DFT results

| crystal | space group | theory | net magnetization [μ_B/atom] |
|---|---|---|---|
| hexagonal Na3InCl6 (sodium indium chloride) | P6_3/mcm, hexagonal | r2SCAN+rVV10 | 0.00 |